Calculated properties

Formula & Case & Functional & Remark & Result \\
\hline
Ta(NtBu)(NEt2)3 adsorbed on Si(100)-(2×1), with one OH and one H on each dimer, and every OH on the same side of the row & molecularly adsorbed at 0.42 per nm² & HSE06-D3//r2SCAN+rVV10 & not checked against measurements; at best metastable, as a reacted form is lower in r2SCAN+rVV10 & adsorption energy (negative if bound) -1.12 eV \\
low-density non-crystalline InGaZnO4 (mass density 5.53 g/cm³) & O atom (bonded to 3 In and 1 Zn; 3.05 Å from the defect) at an O vacancy holding one H (charge +1; as H on metal; the missing O was bonded to 3 In and 1 Ga; nearest metals Ga at 1.9 Å, In at 2.3 Å, In at 2.4 Å, In at 2.5 Å and In at 3.0 Å) & r2SCAN & not checked against measurements; a learned potential made the glass; without the cell's charged background, about 0.2 eV higher per unit of positive charge; with the core hole its sign may differ & initial-state O 1s binding-energy shift (relative to its element's mean in the defect-free film) 0.36 eV; initial-state O 1s binding-energy shift (relative to the same atom without the defect) 0.05 eV \\
SiH3SiH2SiH2(ads) → SiH3SiH2(ads) + SiH2(ads) on IrSi(011) with Si termination, axes b < a < c & - & harmonic transition-state theory on rev-vdW-DF2 & this method missed its lab check on barriers; an adsorbate has partly split; a lower path, on which other bonds change too, may exist & log10 of the forward rate constant in s⁻¹ (200 °C) 5.5; log10 of the forward rate constant in s⁻¹ (300 °C) 6.9; log10 of the forward rate constant in s⁻¹ (400 °C) 7.9; log10 of the backward rate constant in s⁻¹ (300 °C, per site at unit coverages) -2.6 \\
RuCl2(CO)3 adsorbed on Ru/Si-terminated CsCl-type RuSi(110) & - & rev-vdW-DF2 & this method missed its lab check & adsorption energy (negative if bound) -3.15 eV; formation energy (against Ru(s), CH4(g), H2O(g), HCl(g) and H2(g)) 2.88 eV \\
β-silicon nitride & Fe interstitial (Fe(i)), net magnetization 2 μB (q = 0), 3 μB (q = -1), metastable geometry for q = -1 & r2SCAN & such values missed their lab check & relaxation energy (charge 0, from the geometry of charge -1) 1.94 eV; Huang Rhys factor (charge 0, from the geometry of charge -1) 51; effective phonon energy (charge 0, along the 0/-1 configuration coordinate) 35 meV; effective phonon energy (charge -1, along the 0/-1 configuration coordinate) 37 meV; emission width at 0 K (hole capture at charge -1) 0.55 eV \\
wurtzite AlN with Mg on 33.3% of the cation sites and Ta on 16.7% of the cation sites & stress-free, one quasi-random Al24Mg16Ta8N48 cell & r2SCAN+rVV10 & - & mean Born effective charge of N (perpendicular to c) -2.58 e; mean Born effective charge of N (along c) -2.83 e \\
interstitial C at the asymmetric 61.9° grain boundary (1 -5 5)/(-7 -1 1) (Σ17) in bcc Mo & site ranked 3 of 64 from the most stable by a learned potential, 0.71 solute atoms per nm² & r2SCAN + Landauer transport & this method missed its lab check on pure metals' clean boundaries & specific resistance added to the clean boundary's -0.025 fΩ m²; specific resistance 0.927 fΩ m²; mean electron reflection probability (incident from the (1 -5 5) grain) 51.4 %; mean electron reflection probability (incident from the (-7 -1 1) grain) 54.0 %; Landauer conductance per area 0.5685 ×10¹⁵ S/m² \\
benzaldehyde adsorbed on TiN(111), with a full layer of NH in the places of the next N & molecularly adsorbed at 1.08 per nm² & r2SCAN+rVV10 & an idealized termination & shortest hydrogen bond (N-H···O, from the surface's H to the acceptor) 2.25 Å; largest change in C-O bond length on adsorption 0.017 Å; largest change in C-C bond length on adsorption -0.014 Å \\
the reaction COOH* → CO* + OH* on Si-terminated hexagonal MoSi2(10-11) & - & rev-vdW-DF2 & this method missed its lab check; the surface itself rearranges & activation barrier from the adsorbed reactant 0.90 eV \\
amorphous Al2O3 film surface carrying 7.2 fluorine atoms per nm² & reaction Al(py)2* + 3 F* → Al vacancy + AlF3(py)2(g) (py = pyridine) at a top Al atom (originally bonded to 2 O and 2 F), cell area 1.11 nm² & r2SCAN+rVV10 & not checked against measurements; a state may be metastable; crowded by its periodic images; one patch of a glass that a learned potential made; the surface is metastable, as it has a lower form & desorption energy of the etch product 3.13 eV \\
splitting of Rh(C2H4)2* into Rh(C2H4)* + C2H4* on the mixed aluminum/rhodium-terminated RhAl(110) surface & - & harmonic transition-state theory on RPBE//rev-vdW-DF2 & - & log10 of the forward rate constant in s⁻¹ (200 °C) 1.7; log10 of the forward rate constant in s⁻¹ (300 °C) 3.6; log10 of the forward rate constant in s⁻¹ (400 °C) 4.9; log10 of the backward rate constant in s⁻¹ (300 °C, per site at unit coverages) 2.7 \\
anatase-type TiO2 containing 2 interstitial H and 1 Ti-site Be for every 16 formula units & most stable configuration found, cell and ions fully relaxed, P1 symmetry, ideal anatase axes (a ≤ b), single-domain response at fixed strain, T = 0 K & PBEsol & the same calculation in r2SCAN+rVV10 missed its lab check & permittivity between fields of ±1 MV/cm (along b) 63.4; polarization induced by 1 MV/cm (along b, in the stiffer sense) 5.19 μC/cm²; energy density stored at 1 MV/cm (along b, in the stiffer sense) 2.54 J/cm³; polarization induced by 1 MV/cm (along b, in the softer sense) 5.85 μC/cm²; energy density stored at 1 MV/cm (along b, in the softer sense) 2.96 J/cm³ \\